First-principles data

interstitial N at the coincidence interface of tetragonal MoSi2(110) with O-terminated α-quartz SiO2(0001) (most favourable interstitial site, a single solute atom per 1.59 nm², 9:7 in-plane cell ratio, misoriented by 19°, SiO₂ strained 4.4%/4%) was studied in r2SCAN (remark: not checked against measurements; an idealized interface, with no sites tried inside the SiO2; the partner has distorted), where its segregation energy from the MoSi₂ lattice interior, interstitial reference site (negative = stable segregation) equals -4.24 eV.